DFT results

compound & space group & method & volume per atom [Å³/atom] \\
\hline
cubic Bi$_3$Sr & Pm$\bar{3}$m & r²SCAN+rVV10 & 31.6 \\